Simulation summary

At the mBEEF level, the (11-20) facet of YHfP2 in No. 166 (7.6 Å slab) shows an average DOS within approximately ±0.2 eV of the Fermi level of 0.396 states/eV per atom.